Simulation summary

According to TASK on r2SCAN geometries, Sb-substituted SiGe (F-43m, 3.7% Sb occupancy on the Si site, 8.7×10²⁰ cm⁻³) (ordered alloy, neutral dopants in a periodic supercell, undoped r2SCAN lattice parameters, without SOC) (remark: not checked against measurements) has an energy separation of the L valley from the lowest conduction band minimum in the undoped crystal of 0.541 eV and a shift of the L-point conduction band valley relative to EC after doping of -0.003 eV. According to r2SCAN+rVV10, a polar o-phase (Pca21) ZrO2 (011) film with 8 layers of metal ions and vacuum on both sides (c as the polar axis, H⁺ adsorbed on the negative surface and O exchanged for N on the positive surface, 1 of each per cell of area 38 Å²) (remark: not checked against measurements; sensitive to the arrangement of H; the k-mesh can miss a band edge) has an electron affinity from the bulk CBM at the positive polar surface of 1.91 eV and an electron affinity E_vac − EC (bulk EC, surface with negative bound polarization charge) of 1.70 eV. At the optB88-vdW//rev-vdW-DF2 level, decomposition of adsorbed SiHCH3 to adsorbed CH3 and adsorbed SiH on the Co(0001) surface (remark: not checked against measurements) shows a reaction energy E_rxn, non-interacting separate adsorbates of 0.50 eV. At the PBE0-D3(BJ)//ωB97X-D3(BJ) level, gaseous SiMe(OH)2 (name: dihydroxo(methyl)silicon) (remark: not checked against measurements) shows a vertical ionisation energy (VIE) of 7.73 eV, an ionization energy (adiabatic) of 6.39 eV, an EA_vert of 0.35 eV, an adiabatic EA of 0.92 eV and a vertical photodetachment energy of the anion of 1.52 eV. At the HSE06-D3(BJ) on r2SCAN+rVV10 geometries level, a 3-layer stack of InSe in AbbA BccB CbbC stacking (stacking sequence read from the bottom up, capital letters denote anions) (remark: not checked against measurements) shows a Δφ (electrostatic potential in vacuum, above minus below) of 0.0 mV and an out-of-plane polarization P_2D (positive upward) of 0.000 pC/m. According to CCSD(T)//PBE0-D3(BJ), the gas-phase reaction GeBr4 + HF → GeFBr3 + HBr (remark: not checked against measurements; the barrier from the reactants' complex may be much higher) has an enthalpy of activation, ΔH‡, at T = 298 K for a single step, with separated reactants as the zero of enthalpy of 131.9 kJ/mol. At the ωB97M-V//ωB97X-D3(BJ) level, the gas-phase dissociation NiOBr⁻ → NiO + Br⁻ (remark: not checked against measurements) shows a dissociation energy at 0 K of 3.07 eV. At the r2SCAN + Boltzmann transport with electron-phonon scattering level, cubic CuPt7 (Fm-3m) (remark: this method missed its lab check on Hall coefficients for a constant mean free path; may not be converged) shows a low-field ordinary Hall constant at 295 K (positive if hole-like) of -0.014 ×10⁻¹⁰ m³/C. At the r2SCAN+rVV10 level, the reaction Si-O + NH3 → Si-NH2 + H-O of one molecule with one Si-O bond in SiO2 in non-crystalline form (at one 1.65 Å bond picked for a low transition state and for a low product, with the attacked Si bonded to 4 O, and the leaving O to 2 Si at an angle of 157° to the bond, at the transition state) (remark: a learned potential made the glass) shows a net atomic charge on the attacked Si (Bader) of 3.23 e, a net Bader charge on the departing O of -1.56 e, a Bader charge on the N atom of the molecule of -1.50 e and a Bader effective charge of the H atom that undergoes transfer of 0.56 e. At the RPBE//rev-vdW-DF2 level, the reaction cyclo[CH(SiI3)CHCHCHCH]* → cyclo[CH(SiI2)CHCHCHCH]* + I* on Si-terminated C49-TiSi2(021) (axes a < c < b) (remark: not checked against measurements) shows a reaction energy E_rxn, non-interacting separate adsorbates of -0.49 eV. At the optB88-vdW//rev-vdW-DF2 level, the reaction Ti(CH3CH(CH3)O)2(NH2)* → Ti(CH3CH(CH3)O)2* + NH2* on N/Ti-terminated TiN(100) (remark: this method puts whole depositions too far uphill) shows a reaction energy E_rxn, non-interacting separate adsorbates of 1.03 eV. At the TASK level, a Si dangling bond (backed by three N) near the interface of SiO2 on Si3N4 (at a depth of 6.8 Å in amorphous Si3N4 from interface 1) (remark: one site in one model; shallow levels aren't counted; a lower state of another sort isn't counted) shows an energetically favored charge state with the Fermi level at the top of the valence band of amorphous Si3N4 of 1 e and a stable defect charge for the Fermi level at the bottom of the conduction band of amorphous Si3N4 of -1 e. At the rev-vdW-DF2 level, single Ti atom on freestanding 1H-NbS2 monolayer with one S vacancy in the top S layer (at the highest point of the minimum-energy path through the sheet) shows a vertical displacement from the sheet midplane, upward positive of -0.78 Å, a Bader effective charge of Ti, positive for electron loss of 1.53 e, a site-projected moment of Ti (Hirshfeld scheme) of 0.00 μ_B, a total magnetisation of 0 μ_B, a nearest-neighbour Ti–S distance of 2.27 Å and a nearest-neighbour Ti–Nb distance of 2.97 Å. According to ωB97M-V/C-PCM//B3LYP-D4, the aqueous cleavage of the B-O bond of BF2-OSi(OH)3 (a cluster model of borosilicate glass) by H3PO4 (3 further explicit waters, etchant at 1 mol/L, associative path) (remark: this method missed its lab check; rough, as its top isn't a saddle) has a Gibbs free energy barrier at 25 °C (largest rise from the reactants or any preceding minimum) of 77.3 kJ/mol and a log₁₀(k_TST/s⁻¹) per bond (25 °C, [etchant] = 1 M) of -0.8. According to r²SCAN, hexagonal GaN (P63mc) (hexagonal wurtzite, compressive loading parallel to [2-1-10], cell otherwise free to deform) has an elastic modulus E in the small-strain limit of 303 GPa. At the HSE level, hexagonal Tl2Pt3 (P63/mmc) (r²SCAN geometry) shows a specific Sharvin conductance, (0001) plane of 0.0664 ×10¹⁵ S/m², a specific Sharvin conductance, (10-10) plane of 0.0763 ×10¹⁵ S/m², a specific Sharvin conductance, (11-20) plane of 0.0781 ×10¹⁵ S/m² and a specific Sharvin conductance, (10-11) plane of 0.0814 ×10¹⁵ S/m². At the r2SCAN-D4//ωB97X-D3(BJ) level, the gas-phase dissociation AlCl2(OSiMe3) → AlCl(OSiMe3) + Cl (remark: not checked against measurements) shows a bond dissociation energy D_0 of 4.95 eV. According to HSE06 on r2SCAN geometries, Ge (Fd-3m) doped with 1.85 at.% substitutional P (8.1×10²⁰ cm⁻³) (neutral dopants in a periodic supercell, undoped r2SCAN lattice parameters, without SOC, CBM taken at L) (remark: not checked against measurements) has a number of delocalised electrons contributed per dopant of 1. At the harmonic transition-state theory on r2SCAN+rVV10//rev-vdW-DF2 level, the elementary step Mo(NH2)Br2* + H* → Mo(NH2)Br* + HBr* on β-Mo2N(001) with mixed Mo/N termination (remark: the same calculation in rev-vdW-DF2 missed its lab check on barriers; the program warned about an electronic state; close to its periodic image, so may depend on the cell's size; no saddle, and the path may rise further) shows a log10 of the reverse rate constant in s⁻¹ at 300 °C, per site at unit coverages of 8.8. At the RPBE on PBEsol geometries level, Mn on Ru's site at the basal ⟨a⟩ edge dislocation in Ru (P63/mmc) (Burgers vector 1/3⟨11-20⟩, line along ⟨1-100⟩, glide plane (0001), one defect per 9.3 Å of line) (remark: the same calculation in r2SCAN missed its lab check in other metals) shows a defect–dislocation binding energy, positive for attraction of 0.45 eV. According to binary-encounter-Bethe (BEB) theory on Hartree-Fock orbitals with an ωB97M-V threshold, gaseous TiCl(OH)3 (name: chlorotrihydroxotitanium) (remark: not checked against measurements; Hartree-Fock's electronic state may differ from DFT's) has a total electron impact ionisation cross-section at 12 eV of 0.207 Å², a total electron impact ionisation cross-section at 15 eV of 1.07 Å², a total electron impact ionisation cross-section at 20 eV of 3.42 Å², a total electron impact ionisation cross-section at 30 eV of 7.00 Å², a total electron impact ionisation cross-section at 50 eV of 10.2 Å² and a total electron impact ionisation cross-section at 70 eV of 11.2 Å². At the ωB97M-V//ωB97X-D3(BJ) level, the GeF4⁻ + H2O⁺ ion-pair channel of gas-phase GeF4(OH2) under electron impact (remark: not checked against measurements) shows a thermodynamic threshold energy at 0 K of 11.29 eV. According to rev-vdW-DF2, single Zr atom on freestanding pristine monolayer 1H-NbS2 (in its adsorbed configuration) has a Bader effective charge of Zr, positive for electron loss of 1.62 e, a site-projected moment of Zr (Hirshfeld scheme) of 0.00 μ_B, a total magnetisation of 0 μ_B, a nearest-neighbour Zr–S distance of 2.35 Å and a nearest-neighbour Zr–Nb distance of 3.17 Å. At the r2SCAN with HSE06 band edges level, Ti_{C} in β-SiC (dopant-favourable growth limit, (Δμ_Ti, Δμ_C) = (-1.56, -0.54) eV with respect to the elements) (remark: the defect may not keep this charge in a larger cell; an unsure finite-size correction; not checked against measurements) shows a formation energy at the VBM for charge state +4 of 4.60 eV. According to r2SCAN+rVV10, pseudomorphic V/Nb(110) (2 monolayers) has a work function Φ of 3.64 eV, a shortest interfacial bond length to substrate Nb of 2.70 Å, a net atomic charge from Bader analysis, per first-layer atom of 0.09 e, an absolute Hirshfeld spin moment per atom of the top layer of 2.33 μ_B and a d-band center of the topmost atomic layer (EF = 0) of 0.77 eV. According to rev-vdW-DF2, adsorbed SiCl on Si-terminated IrSi(011), with lattice axes ordered b < a < c (periodic surface cell of 1.57 square nanometres) (remark: not checked against measurements; at best metastable in rev-vdW-DF2) has an average formation energy per adsorbate at a coverage of 8.9 nm⁻², relative to gas-phase SiH4, HCl and H2 of -1.58 eV. According to dielectric-dependent range-separated hybrid r2SCAN, O2-substituted 1T-ZrSe2 single layer, O2 on the Se sublattice, free-standing has a maximum stable charge state of 0.00 e and a lowest stable charge state of -2 e. According to BEEF-vdW on rev-vdW-DF2 geometries, an ordered monolayer of the phosphonic acid C4H11O3P (R-PO(OH)2 → RPO3* + H2, R = butyl) on clean Mo(110) (Γ = 4.09 molecules nm⁻², 2/cell) (remark: not checked against measurements) has an energy change per molecule on reaction of the gas with the uncoated surface (negative if energy is released) of -3.09 eV and a φ (uncoated substrate) of 4.79 eV. At the r2SCAN+rVV10//rev-vdW-DF2 level, dissociation of adsorbed CH2N into adsorbed HCN and an adsorbed H atom on Al-terminated γ-TiAl(110) (remark: not checked against measurements; the slab's lower magnetic state isn't used) shows a reaction energy E_rxn, non-interacting separate adsorbates of -0.18 eV. According to r2SCAN+rVV10, the reaction MoCl5 → MoCl4* + Cl* at a full inhibitor layer of acetic acid (bound by AcOH + OH* → C2H3O2* + H2O; 4.1 per nm²) on amorphous TiO2 with 4.1 OH per nm² (1.46 nm² cell) (remark: one patch of a glass that a learned potential made) has a reacting Mo···O separation at the transition state of 1.76 Å, a reacting Cl···Ti separation at the transition state of 2.26 Å, a reacting Mo···Cl separation at the transition state of 3.36 Å and a reacting O···Ti separation at the transition state of 2.17 Å. According to ωB97M-V/SMD//B3LYP-D4, the third intermediate in the aqueous cleavage of the Si-N bond of Si(NH2)3-N(SiH3)2 (a cluster model of silicon nitride) by acid hydrolysis with H3O⁺ (3 further explicit waters, etchant at 1 mol/L, associative path; at this point: adduct) has a Si-N WBO (bond to leaving group) of 0.61, an IAO partial charge of the central Si of 1.73 e and an IAO charge on the leaving N of -1.32 e. According to r²SCAN, a freestanding 0.61 nm thick membrane with (100) surface orientation, made of cubic ScAl3 (Pm-3m) (3 atomic planes, Al termination on each side, ordered Cl adsorption on the top surface at 6 atoms nm⁻²) has a density of states at the Fermi energy per conductor atom of 0.424 states/(eV atom).